Simulation summary

Within r2SCAN, monoclinic TbCuS2 [P2_1/c] is found to have a mean Tb Bader volume of 15.7 Å³, a mean Cu Bader volume of 12.4 Å³ and a mean S Bader volume of 23.2 Å³. monoclinic Zr6NbRh2 [C2/m] was studied in r2SCAN, where its mean Zr Bader volume equals 17.8 Å³, its mean Nb Bader volume equals 24.7 Å³ and its mean Rh Bader volume equals 24.1 Å³. Within r2SCAN, monoclinic CmTiO4 [P2/c] is found to have an average Bader volume of Cm of 15.1 Å³, a mean Ti Bader volume of 7.0 Å³ and a mean O Bader volume of 12.6 Å³. orthorhombic CoNiGe2 [Pmc2_1] was studied in r2SCAN, where its mean Co Bader volume equals 11.6 Å³, its mean Ni Bader volume equals 12.0 Å³ and its mean Ge Bader volume equals 14.4 Å³. trigonal Cr2Zn9Ga3 [P-3m1] was studied in r2SCAN, where its mean Cr Bader volume equals 12.2 Å³, its mean Zn Bader volume equals 15.5 Å³ and its mean Ga Bader volume equals 17.0 Å³. Rh2SnAs [Pmn21] was studied in r2SCAN, where its mean Rh Bader volume equals 17.0 Å³, its mean Sn Bader volume equals 17.1 Å³ and its mean As Bader volume equals 16.5 Å³. Within r2SCAN, NaTlCdF6 [P42nm] is found to have a mean Na Bader volume of 8.1 Å³, a mean Tl Bader volume of 15.3 Å³, a mean Cd Bader volume of 14.7 Å³ and a mean F Bader volume of 16.4 Å³. orthorhombic LiBaCeSe3 [Cmcm] was studied in r2SCAN+rVV10, where its mean Li Bader volume equals 3.6 Å³, its mean Ba Bader volume equals 28.0 Å³, its mean Ce Bader volume equals 21.1 Å³ and its mean Se Bader volume equals 38.4 Å³. Mn15Co4Ga [P4/mmm] was studied in r2SCAN, where its mean Mn Bader volume equals 12.8 Å³, its mean Co Bader volume equals 14.2 Å³ and its mean Ga Bader volume equals 16.1 Å³. Within r2SCAN, orthorhombic Pd7P [Aea2] is found to have a mean Pd Bader volume of 15.3 Å³ and a mean P Bader volume of 11.8 Å³. Within r2SCAN, trigonal AcAlOsO6 [P312] is found to have a mean Al Bader volume of 3.2 Å³, a mean Ac Bader volume of 22.4 Å³, a mean Os Bader volume of 10.1 Å³ and a mean O Bader volume of 14.0 Å³. monoclinic CrHf2S4 [C2/m] was studied in r2SCAN, where its mean Cr Bader volume equals 11.2 Å³, its mean Hf Bader volume equals 12.7 Å³ and its mean S Bader volume equals 24.2 Å³. orthorhombic Fe3Ni2Pd3 [Pmmm] was studied in r2SCAN, where its mean Fe Bader volume equals 10.8 Å³, its mean Ni Bader volume equals 11.7 Å³ and its mean Pd Bader volume equals 15.8 Å³. Within r2SCAN+rVV10, triclinic C16H40As2N2Se6 [P-1] is found to have a mean C Bader volume of 8.8 Å³, a mean H Bader volume of 6.3 Å³, a mean As Bader volume of 25.2 Å³, a mean N Bader volume of 7.2 Å³ and a mean Se Bader volume of 34.9 Å³. Within r2SCAN, monoclinic Zr2Ti4C3Sb3 [C2/c] is found to have a mean Zr Bader volume of 13.4 Å³, a mean Ti Bader volume of 9.9 Å³, a mean C Bader volume of 14.7 Å³ and a mean Sb Bader volume of 27.0 Å³. Within r2SCAN+U+rVV10, monoclinic Mn2VCl6 [C2/m] is found to have a mean Mn Bader volume of 11.1 Å³, a mean V Bader volume of 11.3 Å³ and a mean Cl Bader volume of 28.0 Å³. Within r2SCAN+U, Na5MoO5 [C2/m] is found to have a mean Na Bader volume of 8.7 Å³, a mean Mo Bader volume of 10.0 Å³ and a mean O Bader volume of 16.9 Å³. Within r2SCAN+U+rVV10, triclinic Co5CrO12 [P-1] is found to have a mean Co Bader volume of 6.7 Å³, a mean Cr Bader volume of 6.7 Å³ and a mean O Bader volume of 11.6 Å³. Within r2SCAN, orthorhombic Zr2Pd3 [Cmcm] is found to have a mean Zr Bader volume of 13.7 Å³ and a mean Pd Bader volume of 20.5 Å³. Within r2SCAN, W3Cr [Fm-3m] is found to have a mean W Bader volume of 16.3 Å³ and a mean Cr Bader volume of 10.8 Å³. Within r2SCAN+rVV10, trigonal Bi4GeTe6S [P-3m1] is found to have a mean Bi Bader volume of 26.3 Å³, a mean Ge Bader volume of 20.2 Å³, a mean Te Bader volume of 39.0 Å³ and a mean S Bader volume of 27.1 Å³. Within r2SCAN, orthorhombic Nb2Mn3Pd [Ama2] is found to have a mean Nb Bader volume of 16.6 Å³, a mean Mn Bader volume of 13.3 Å³ and a mean Pd Bader volume of 18.8 Å³. Within r2SCAN, trigonal IrPt2 [P-3m1] is found to have a mean Ir Bader volume of 14.7 Å³ and a mean Pt Bader volume of 15.1 Å³. Within r2SCAN, orthorhombic AgPtAuO4 [Imma] is found to have a mean Ag Bader volume of 20.4 Å³, a mean Pt Bader volume of 12.6 Å³, a mean Au Bader volume of 17.5 Å³ and a mean O Bader volume of 11.2 Å³.